Simulation summary

Formula & Symmetry & Method & Remark & Result \\
\hline
RaBi2F8 & C2/m & HSE06 & - & calculated least direct gap 5.74 eV; calculated band gap with spin-orbit coupling 4.87 eV; calculated least direct gap with spin-orbit coupling 4.92 eV \\
NaCuZrTeSe2 & Cmcm, orthorhombic & HSE06 & - & calculated least direct gap 0.33 eV; calculated band gap with spin-orbit coupling 0.26 eV; calculated least direct gap with spin-orbit coupling 0.26 eV \\
Cs2ZnVS4 & Fddd, orthorhombic & HSE06 & - & calculated least direct gap 2.20 eV \\
RbTbSeS & R3m, rhombohedral & HSE06 & 4f levels left out & calculated least direct gap 3.57 eV \\
TlAlTiO4 & Imm2 & HSE06 & - & calculated least direct gap 4.59 eV; calculated band gap with spin-orbit coupling 4.37 eV; calculated least direct gap with spin-orbit coupling 4.41 eV \\
ZnFeSn2O6 & P1, triclinic & GW (G0W0 from HSE06) & - & calculated least direct gap 1.59 eV; calculated band gap with spin-orbit coupling 1.60 eV; quasiparticle weight at valence top 0.76; quasiparticle weight at conduction bottom 0.84 \\
CaCO3 & P321 & HSE06 & - & calculated least direct gap 7.41 eV; calculated band gap with spin-orbit coupling 7.04 eV \\
NaBaMoN3 & C2/c, monoclinic & HSE06 & - & calculated least direct gap 2.07 eV; calculated band gap with spin-orbit coupling 2.07 eV \\
Rb2CaI2Br2 & I4/mmm, tetragonal & HSE06 & - & calculated least direct gap 5.01 eV; calculated band gap with spin-orbit coupling 4.69 eV; calculated least direct gap with spin-orbit coupling 4.69 eV \\
NiGa(BO3)2 & P-1, triclinic & HSE06 & - & calculated least direct gap 2.17 eV \\
Na3UF8 & I4/mmm, tetragonal & HSE06 & - & calculated least direct gap 3.35 eV \\
Nb2VO6 & P4_2/mnm, tetragonal & HSE06 & - & calculated least direct gap 0.88 eV \\
TbCoH4 & Cmcm & HSE06 & 4f levels left out & calculated least direct gap 1.56 eV \\
CaNiF4 & I4/mcm, tetragonal & HSE06 & - & calculated least direct gap 5.27 eV \\
SrYb(OH)2Br2 & P3m1 & HSE06 & - & calculated least direct gap 2.30 eV; calculated band gap with spin-orbit coupling 1.61 eV; calculated least direct gap with spin-orbit coupling 1.69 eV \\
Ce2N2Te & I4/mmm, tetragonal & r2SCAN & - & calculated least direct gap 0.80 eV; calculated band gap with spin-orbit coupling 0.58 eV \\
Gd3NSe3 & Pnma, orthorhombic & HSE06 & - & calculated least direct gap 1.86 eV \\
BaYbPBr & R3m, rhombohedral & HSE06 & - & calculated least direct gap 1.05 eV \\
Li2PbTiO4 & Pmn2_1, orthorhombic & HSE06 & - & calculated least direct gap 4.64 eV; calculated band gap with spin-orbit coupling 4.14 eV; calculated least direct gap with spin-orbit coupling 4.23 eV \\
MgTiIrIn & F-43m, cubic & HSE06 & - & calculated least direct gap 1.59 eV; calculated band gap with spin-orbit coupling 1.20 eV; calculated least direct gap with spin-orbit coupling 1.52 eV \\
Rb2Pt(CO3)2 & C2/m, monoclinic & HSE06 & - & calculated least direct gap 3.19 eV; calculated band gap with spin-orbit coupling 3.22 eV; calculated least direct gap with spin-orbit coupling 3.24 eV \\
NiFe5(PO4)6 & P1 & HSE06 & - & calculated least direct gap 1.47 eV \\
GaSeF & Pnnm, orthorhombic & HSE06 & - & calculated least direct gap 3.74 eV; calculated band gap with spin-orbit coupling 3.68 eV \\
C12H8CuN2O4 & Cc, monoclinic & HSE06 & - & calculated least direct gap 4.06 eV \\
CsPaP2 & R-3m, rhombohedral & HSE06 & - & calculated least direct gap 2.07 eV; calculated band gap with spin-orbit coupling 1.96 eV; calculated least direct gap with spin-orbit coupling 2.04 eV \\
C8H18N8O4S2 & P2_1/c, monoclinic & HSE06 & - & calculated least direct gap 4.46 eV; calculated band gap with spin-orbit coupling 4.40 eV \\
K2NaPuF8 & I4/mmm & r2SCAN & - & calculated least direct gap 1.66 eV; calculated band gap with spin-orbit coupling 1.46 eV \\
PbZrO3 (lead(II) zirconate) & R-3, rhombohedral & GW (G0W0 from r²SCAN) & - & calculated least direct gap 5.08 eV; quasiparticle weight at valence top 0.78; quasiparticle weight at conduction bottom 0.82; calculated band gap with spin-orbit coupling 4.19 eV; calculated least direct gap with spin-orbit coupling 4.62 eV \\
C14H10O5 & P-1 & HSE06 & - & calculated least direct gap 4.02 eV; calculated band gap with spin-orbit coupling 3.97 eV \\
Rb2CdNp2Se6 & C2/m, monoclinic & HSE06 & - & calculated least direct gap 2.08 eV \\
NaMnIBr2 & P2_1/m, monoclinic & HSE06 & - & calculated least direct gap 4.33 eV; calculated band gap with spin-orbit coupling 3.74 eV \\
Li2CdMoF8 & C2/m, monoclinic & HSE06 & - & calculated least direct gap 2.41 eV \\